Simulation summary

crystal & space group & functional & surface energy [J/m2] \\
\hline
Ba2PrGaS5(010) surface & Ima2 & DFT (r2SCAN) & 0.60 \\